K2Co(H2P2O7)2·2H2O in P-1 by r2SCAN+U → average spin moment per Co atom including induced moments 3 μB
C9H3Cl4NO2 in P212121 by r2SCAN+rVV10 → energy above the ground-state hull 280 meV per atom, atomisation energy per atom 5.02 eV atom⁻¹, volumetric mass density 1.87 g/cm3
CuNbN2 in R-3m by DFT-r2SCAN → Cu 3d orbital occupancy per atom 9.6, occupied Cu 3d band centre relative to the VBM -2.04 eV, Nb 4d orbital occupancy per atom 2.8, occupied Nb 4d band centre relative to the VBM -4.52 eV, N 2p orbital occupancy per atom 4.2, occupied N 2p band centre relative to the VBM -3.96 eV
Li16N8OTa2 in R-3 by DFT-HSE06 → calculated E_gap 4.50 eV
AsNTi2 in R3m by DFT-r2SCAN → N 2p orbital occupancy per atom 4.1, mean energy of the filled nitrogen 2p states measured from the Fermi level -5.43 eV
tetragonal perovskite BiCoO3 by r2SCAN+U → magnetization M 0.00 μ_B/atom
AsPdV6 in Pm-3 by DFT-r2SCAN → R(450 nm) 61 %, R(550 nm) 64 %, R(633 nm) 68 %, R(650 nm) 69 %
LaMgZn17 in R3m by DFT-r2SCAN → volume-normalized absorption cross section of a small nanosphere in water (400–700 nm) 8.3 μm²/μm³, volume-normalized absorption cross section of a small nanosphere in water (700–1350 nm) 2.7 μm²/μm³